DFT results

| crystal | space group | system | theory | result |
|---|---|---|---|---|
| Hf3Si2 (100) surface | No. 127 | slab thickness = 10.5 Å | LDA | density of states within about 0.2 eV of the Fermi level 0.907 states/eV per atom |
| AgLi | No. 141 | - | PBE | density of states within about 0.2 eV of the Fermi level 0.332 states/eV per atom; mean Fermi velocity 8.574 10⁵ m/s |